Calculated properties

Crystal  Case  Functional  Ca–O distance (4th nearest O atom) [angstrom]  Ca–O stretching force constant for the 4th nearest O atom [eV/Å²]  d(Ca–O) for the 5th–6th nearest O atoms [angstrom]  Radial spring constant between calcium and the 5th to 6th closest oxygen atoms [eV/Å²]  Ca–O distance (7th nearest O atom) [angstrom]  Ca–O stretching force constant for the 7th nearest O atom [eV/Å²]
monoclinic hafnium oxide  Ca substituting for Hf, charge state -2  r2SCAN meta-GGA  2.32  2.5  2.35  2.1  2.39  1.4